Computed values

Within transition-state theory on r2SCAN+rVV10 (no better than guessing on published processes), the initial uptake of HfCl4 after the inhibitor (dimethylamino)trimethylsilane (100 Pa; a layer with a one-molecule gap in each cell wherever it stays) on clean (100) surface of copper in comparison with amorphous SiO2 bearing 4.1 OH per square nanometer (precursor partial pressure 10 Pa) (remark: this method missed its lab check on sticking probabilities; first steps on ideal surfaces, not a film's selectivity; one patch of a glass that a learned potential made; the slab has a lower form; this approach missed its lab check on selectivity; uptake on Cu(100) is rough; uptake on SiO2 may be too high) is found to have a log10(R_Cu(100)/R_SiO2) for uptake at 150 °C of 1.5 and a log10(R_Cu(100)/R_SiO2) for uptake at 250 °C of 2.0.